Computed values

DFT-r2SCAN gives monoclinic La6Pt3Ge [P21/m, No. 11] a resistivity–mean free path product along the worst axis of 53.9 ×10⁻¹⁶ Ω m².
DFT-r2SCAN predicts that La2NiAgZn [P21/m] has a real part of the dielectric function at 633 nm of -5.8 and an Im(ε) at 633 nm of 19.
DFT-r2SCAN gives cubic CaMgAg4 [F-43m, No. 216] a real part of the dielectric function at 633 nm of -15 and an Im(ε) at 633 nm of 7.2.
DFT-r2SCAN gives tetragonal CaPdAgAu [I-4m2, No. 119] an interband part of Im ε(ω) at a photon energy of 3 eV of 10 and an interband part of Im ε(ω) at a photon energy of 5 eV of 5.8.